Calculated properties

At the DFT-PBEsol level, ordered Si0.5Ge2.5N4 in #166 shows an effective mass of electrons of 0.40 m0.
According to DFT-r2SCAN, Ga2AlInS6 in #146 has an effective mass of electrons of 0.14 m0.
According to DFT-PBEsol, monoclinic GaAlO3 in #12 has an effective mass of electrons of 0.31 m0.
According to DFT-r2SCAN, YPb2TaO6 in #38 has an effective mass of electrons of 0.45 m0.
According to PBE+D3(BJ), a sheet of 3R-WS2 in R3m (2 layers) has an effective mass of electrons of 0.68 m0.
At the DFT (LDA) level, CsKAg2O2 in #71 shows an effective mass of electrons of 0.49 m0.
At the RPBE level, Ga3AlIn2N6 in #157 shows an effective mass of electrons of 0.15 m0.
According to DFT-PBE, Y2LuScTa4O16 in #5 has an effective mass of electrons of 1.47 m0.
At the r²SCAN+D3(BJ) level, YCl3 in #12 (remark: doubtful) shows an effective mass of electrons of 1.22 m0.
According to DFT (LDA), an ultrathin sheet of β-MgCl2 (4 layers) has an effective mass of electrons of 0.34 m0.
At the r²SCAN+D3(BJ) level, a sheet of Sn2SSe3 in Cm (1 layer) (remark: doubtful) shows an effective mass of electrons of 0.33 m0.
According to r²SCAN+rVV10, an ultrathin sheet of 1T-SnSSe (3 layers) has an effective mass of electrons of 0.35 m0.
At the DFT-PBE level, NaScZn4N4 in #10 shows an effective mass of electrons of 0.15 m0.
At the DFT (LDA) level, Li9P2N in #166 shows an effective mass of electrons of 0.37 m0.
According to PBEsol+U+D3, AgCu3O2 in #166 has an effective mass of electrons of 0.94 m0.
According to DFT-PBEsol, YLuSiGeO7 in #1 has an effective mass of electrons of 0.45 m0.
At the DFT-r2SCAN level, a sheet of SnSiS2Se2 shows an effective mass of electrons of 0.21 m0.
According to DFT-PBEsol, an ultrathin sheet of SnPtSe4 (remark: doubtful) has an effective mass of electrons of 0.76 m0.
At the rev-vdW-DF2 level, WMoSeTe3 in #6 (remark: doubtful) shows an effective mass of electrons of 0.52 m0.
According to DFT (LDA), ordered Ge1.5Sn1.5N4 in #174 has an effective mass of electrons of 0.21 m0.
According to DFT-PBE, In4GaAlAsP5 in Cm has an effective mass of electrons of 0.06 m0.
At the DFT-PBEsol level, YScAlN3 in #156 (remark: doubtful: the gap is so narrow that the bands may be inverted) shows an effective mass of electrons of 0.27 m0.
According to WC, ScInSiGeO7 in P1 has an effective mass of electrons of 0.42 m0.
According to DFT-PBE, Mg3SbAs in C2/m (remark: doubtful) has an effective mass of electrons of 0.25 m0.